crystal; space group; theory; electronic density of states at the Fermi level N(EF) [per eV per atom]
orthorhombic Nb₁₂VAl₃; Pmmm; r2SCAN; 1.05
orthorhombic Ti₄Pd₃Pt; Pmmm; r2SCAN; 1.15
orthorhombic La₃Mg₂Zn₉; Immm; r2SCAN; 0.60
orthorhombic EuCrH₅; Pnma; r2SCAN; 0.10